Computed values

Formula; Symmetry; Method; Bulk modulus B [GPa]
Mo1 Os3 Si4; R3; r²SCAN; 238
Ge1 Mo3 Tc4; Im-3m; GGA-PBEsol; 289